Within r2SCAN+rVV10 with HSE06 band edges, perovskite GdScO3 (100) on cubic KMgF3 (110) (remark: 4f levels left out) is found to have a valence band offset E_v(GdScO3) − E_v(KMgF3) of 3.30 eV and a conduction band offset E_c(GdScO3) − E_c(KMgF3) of -0.215 eV. Within r2SCAN+rVV10, Fm-3m CeO2(111) on P-3m1 CaMg2As2(0001) is found to have a separation work of 0.860 J m⁻², a shortest interatomic distance across the interface of 2.03 Å and an interface dipole Δ of 0.606 eV. Within r2SCAN+rVV10, Fm-3m ZrN(100) on P42/mnm TiO2(100) (remark: this method failed a lab check: work of separation) is found to have a separation work of 1.69 J m⁻². Within r2SCAN+rVV10, the α-Pt2Si (112)/cubic SiGe (110) interface, coincidence cell 2 (remark: this method failed a lab check: work of separation) is found to have a separation work of 2.39 J m⁻². Within r2SCAN+rVV10, the orthorhombic CaTiO3 (010)/cubic CaO (100) interface is found to have a separation work of 1.02 J m⁻², a shortest interatomic distance across the interface of 1.97 Å and an interface dipole Δ of 2.30 eV. Within r2SCAN+rVV10, Pca21 PtGeSe(010) on P42/ncm AuBr(001) is found to have a separation work of 0.327 J m⁻², a shortest interatomic distance across the interface of 3.43 Å and an interface dipole Δ of 0.520 eV. Within r2SCAN+rVV10 with HSE06 band edges, a WSe2/Sb2Te3 van der Waals heterostructure is found to have a conduction band offset E_c(WSe2) − E_c(Sb2Te3) of 0.913 eV. Within r2SCAN+rVV10, P63/mmc Zr2InN(10-10) on Fm-3m TiN(100) is found to have a separation work of 1.10 J m⁻², a shortest interatomic distance across the interface of 2.25 Å and a Φ(Zr2InN) − Φ(TiN) of 0.978 eV. the bcc Li (100)/rock-salt GdSb (100) interface was studied in r2SCAN+rVV10, where its separation work equals 1.09 J m⁻², its shortest interatomic distance across the interface equals 2.66 Å and its Φ(Li) − Φ(GdSb) equals -1.06 eV. Within r2SCAN+rVV10 with HSE06 band edges, skutterudite IrAs3 (100) on stannite Cu2CdGeTe4 (001) is found to have a valence band offset E_v(IrAs3) − E_v(Cu2CdGeTe4) of 0.518 eV and a conduction band offset E_c(IrAs3) − E_c(Cu2CdGeTe4) of 0.722 eV. the monoclinic Cu2SiS3 (010)/tetragonal CuGaS2 (110) interface was studied in r2SCAN+rVV10, where its separation work equals 1.39 J m⁻², its shortest interatomic distance across the interface equals 2.21 Å and its interface dipole Δ equals 0.417 eV. Within r2SCAN+rVV10 with HSE06 band edges, hexagonal GaN (11-20) on Ruddlesden-Popper Ca3Ti2O7 (100) is found to have a valence band offset E_v(GaN) − E_v(Ca3Ti2O7) of 2.20 eV and a conduction band offset E_c(GaN) − E_c(Ca3Ti2O7) of 1.37 eV. the tetragonal Ca2ZnN2 (001)/hexagonal MoTe2 (0001) interface was studied in r2SCAN+rVV10, where its separation work equals 0.513 J m⁻², its shortest interatomic distance across the interface equals 3.30 Å and its interface dipole Δ equals -1.96 eV. fcc Cu (100) on top of tetragonal Bi2OS2 (001) was studied in r2SCAN+rVV10 with HSE06 band edges (remark: this method failed a lab check: a barrier's change between two metals on one substrate), where its p-SBH equals 1.35 eV. YZr4N4 (yttrium zirconium nitride) (I4/m) was studied in r²SCAN, where its minimal coincident interface area with diamond(001) within 2% mismatch equals 57 Å² and its film strain on (001) diamond in the best-matching simple epitaxial relationship equals 10.1 %. Within r2SCAN with HSE06 band edges, ZnTe (110) contacted by Ru (remark: this method failed a lab check: a barrier's change between two contacts on one III–V crystal; this method failed a lab check: a barrier's change between two nitrides or other such compounds on Si or Ge) is found to have an n-SBH of 1.33 eV and a p-SBH of 0.629 eV. the orthorhombic Cu2GeTe3 (010)/cubic MgSe (100) interface was studied in r2SCAN+rVV10 (remark: this method failed a lab check: work of separation), where its separation work equals 0.264 J m⁻². Within r2SCAN+rVV10, the cubic YSe (100)/β-Lu2Si2O7 (110) interface (remark: this method failed a lab check: work of separation) is found to have a separation work of 0.807 J m⁻². Au (001) deposited on baddeleyite-type HfO2 (−111) was studied in r2SCAN+rVV10, where its interfacial separation equals 1.94 Å. Within r2SCAN+rVV10, the orthorhombic Bi2SiO5 (100)/kesterite Cu2ZnSnS4 (100) interface, coincidence cell 2 is found to have a shortest interatomic distance across the interface of 2.07 Å. Within r2SCAN+rVV10, the tetragonal LaCuOSe (102)/cubic Ge (100) interface is found to have a shortest interatomic distance across the interface of 2.50 Å and an interface dipole Δ of -0.927 eV. Within r2SCAN+rVV10, I4/mmm TiAl3(112) on Fd-3m La2Hf2O7(110) is found to have a shortest interatomic distance across the interface of 1.81 Å and an interface dipole Δ of 1.41 eV. the hexagonal TlInS2 (0001)/fluorite CaF2 (111) interface was studied in r2SCAN+rVV10, where its separation work equals 0.189 J m⁻², its shortest interatomic distance across the interface equals 3.28 Å and its interface dipole Δ equals 0.185 eV. Within r2SCAN+rVV10 with HSE06 band edges, F-43m InAs(111)A on P63/mmc BN(0001), fit 2 is found to have a valence band offset E_v(InAs) − E_v(BN) of 2.57 eV and a conduction band offset E_c(InAs) − E_c(BN) of -2.65 eV. Within r2SCAN+rVV10, the cubic Pd3Sn (100)/cubic SrO (100) interface (remark: this method failed a lab check: work of separation) is found to have a separation work of 1.17 J m⁻². Fm-3m Au(100) on C2/m Al2O3(100) was studied in r2SCAN+rVV10 (remark: this method failed a lab check: work of separation), where its separation work equals 0.599 J m⁻². Within r2SCAN+rVV10, the tetragonal HgCdTe2 (001) [zincblende (100)]/trirutile MgSb2O6 (001) interface, coincidence cell 2 is found to have a separation work of 0.607 J m⁻², a shortest interatomic distance across the interface of 2.48 Å and an interface dipole Δ of -1.53 eV. Within r2SCAN+rVV10 with HSE06 band edges, Ir (111) deposited on AlF3 (01−12) is found to have an n-SBH of 2.46 eV. Within r²SCAN, La8GeP5 (I-4) is found to have an adhesion work on the Mg(0001) surface (r2SCAN meta-GGA) of 0.93 J m⁻² and a r2SCAN wetting ratio with Mg(0001) of 0.76. Within r2SCAN+rVV10, the fcc Au (100)/cubic RbF (100) interface (remark: this method failed a lab check: work of separation) is found to have a separation work of 0.355 J m⁻². Within r2SCAN+rVV10, a MgI2/ZrNI van der Waals heterostructure is found to have an interface binding energy of 11.4 meV Å⁻², an interlayer spacing of 3.84 Å and an interface dipole Δ of -0.0249 eV. Within r2SCAN+rVV10, the cubic Ca (110)/zinc-blende BeTe (110) interface is found to have a shortest interatomic distance across the interface of 2.88 Å and an interface dipole Δ of -0.786 eV.